| Formula | Symmetry | Case | Method | Remark | Energy relative to the P3m1 structure [meV/atom] |
|---|---|---|---|---|---|
| wurtzite carborundum | - | started as wurtzite | r2SCAN | doubtful: it includes the strain energy of another functional's geometry | -912.1 |
| Zn2SSe | P-4m2 | - | PBE | - | -3.91 |
| zinc-blende SiGe | - | - | WC | - | -4.50 |
| hexagonal zinc monosulfide | #194 | - | PBEsol | doubtful: it includes the strain energy of another functional's geometry | 290.4 |
| wurtzite GeC | P63mc | started as wurtzite | r2SCAN | - | 3.93 |